Formula  Space group  Theory  ρ(300 K) [μΩ·cm]
YIn2  Cmmm, #65  r2SCAN  24.4
Co2NiSi6  P-3m1, #164  r2SCAN  8.1
Li3P2  I4/mmm, #139  r2SCAN  38.3
RbAuZn2  R-3m, #166  PBEsol  16.0
SrCuGe3  I4mm, #107  r2SCAN  15.7
ZrAgSn  P6_3mc, #186  PBEsol  62.3
LiNiH3  Pm-3m, #221  PBEsol  4.7
CsY2S3  P-3m1, #164  r2SCAN  70.9
TaW3B4  Pmm2, #25  PBEsol  13.0
ZrGa3  I4/mmm, #139  PBEsol  13.1
KTi2CO2  P-3m1, #164  r2SCAN  34.6
Os2AgAu2Al3  P4/mmm  PBEsol  12.0
NaAu2  Fd-3m  r2SCAN  10.9
Sc2CO  P4/mmm, #123  PBEsol  14.6
YNi3Be2  P6/mmm, #191  PBEsol  11.7
CaAl4  I4/mmm  r2SCAN  23.2